bond scission step SiCl2N(C(CH3)(NCH3))(CH3)* → SiClN(C(CH3)(NCH3))(CH3)* + Cl* on the Si termination of NiSi2(111) by RPBE//rev-vdW-DF2 => activation barrier from the adsorbed reactant 0.49 eV
bixbyite indium oxide, Co-for-In substitution (CoIn), ground-state structure at each charge state q by DD-r²SCAN (remark: the supercell may bias an open shell's anisotropy; not checked against measurements) => lowest principal value of the elastic dipole (positive if it expands the crystal) (charge +1, Fermi level at the valence band top) -14.7 eV, middle principal value of the elastic dipole (positive if it expands the crystal) (charge +1, Fermi level at the valence band top) -14.7 eV, highest principal value of the elastic dipole (positive if it expands the crystal) (charge +1, Fermi level at the valence band top) -11.1 eV